Computed values

Formula & Symmetry & Functional & Result \\
\hline
rhombohedral Ba$_3$GdIrO$_6$ & R$\bar{3}$c, no. 167 & DFT-r2SCAN & electrons per atom (filled shells, Ba 5p) 5.8; band centre from the valence band top (filled shells, Ba 5p) -12.19 eV; electrons per atom (filled shells, Gd 5d) 1.3; band centre from the valence band top (filled shells, Gd 5d) -3.61 eV; electrons per atom (filled shells, Gd 4f) 7.1; band centre from the valence band top (filled shells, Gd 4f) -3.50 eV \\
BaYGa & P4/nmm & DFT-r2SCAN & electrons per atom (filled shells, Ga 4p) 3.2; band centre from the Fermi level (filled shells, Ga 4p) -1.12 eV \\